monoclinic Lu2ZnO4 [C2/m] by r²SCAN → elastic stiffness constant C44 41.6 GPa, elastic stiffness constant C55 74.0 GPa, elastic stiffness constant C66 88.2 GPa, elastic stiffness constant C15 -44.1 GPa, elastic stiffness constant C25 -32.4 GPa, elastic stiffness constant C35 -12.0 GPa
tetragonal Cs3Hg2Cl2F5 [I4/mmm] by r2SCAN+rVV10 → calculated minimum direct energy gap 3.01 eV, calculated band gap in the presence of spin-orbit coupling 1.86 eV
rhombohedral RbMo6Se7 [R-3] by r²SCAN → free-carrier plasma energy without interband screening 0.90 eV, lowest of the three principal unscreened plasma energies 0.34 eV, first (lowest) plasmon energy 16.83 eV, total solar absorptance of an opaque surface 65 %, fraction of daylight transmitted by a 10-nm-thick film 38 %, hyperbolic spectral bandwidth Δ(ħω) 0.00 eV
monoclinic Li4TiTe3O12 [P2] by r²SCAN → 3d-projected electron count per Ti site in the occupied bands 1.9, occupied Ti 3d band centre relative to the VBM -4.13 eV, 5s-projected electron count per Te site in the occupied bands 1.0, occupied Te 5s band centre relative to the VBM -9.82 eV, 5p-projected electron count per Te site in the occupied bands 1.4, occupied Te 5p band centre relative to the VBM -6.05 eV
tetragonal BaNdFe2O5 [P4/mmm] by HSE06 (remark: 4f levels left out) → calculated energy gap 1.51 eV
hexagonal GdAu2Zn3 [P6/mmm] by r²SCAN → electronic DOS at the Fermi energy 0.42 per eV per atom
rhombohedral Ni2FeSnO6 [R3] by r2SCAN+U → electronic DOS at the Fermi energy 0.19 per eV per atom
monoclinic GeTe2 [C2/c] by r2SCAN+rVV10 (remark: elastically unstable) → elastic stiffness constant C44 3.0 GPa, elastic stiffness constant C55 19.3 GPa, elastic stiffness constant C66 10.3 GPa, elastic stiffness constant C15 -10.9 GPa, elastic stiffness constant C25 4.8 GPa, elastic stiffness constant C35 -16.2 GPa
orthorhombic YCuS2 [P2_12_12_1] by r²SCAN → incompressibility 79 GPa
orthorhombic Ti6Zn5In [Immm] by r²SCAN → 5p-projected electron count per In site in the occupied bands 3.1, DOS-weighted average of E − EF over occupied In 5p states -2.89 eV
cubic MgCuAgAl [F-43m] by r²SCAN → average atomic basin volume of magnesium from Bader analysis 5.5 Å3, average atomic basin volume of copper from Bader analysis 19.2 Å3, average atomic basin volume of silver from Bader analysis 24.2 Å3, average atomic basin volume of aluminum from Bader analysis 12.6 Å3
La2NiRuO6 [R-3] by r2SCAN+U shifted to the HSE06 gap → index of refraction at 589 nm for light polarized perpendicular to the c-axis 3.69, index of refraction along c at a wavelength of 589 nm 4.24